- Ba5Sb4O15 [P-3m1]: PBEsol (remark: without LO-TO splitting) highest phonon wavenumber at q = 0 (without LO–TO splitting) 727 cm^-1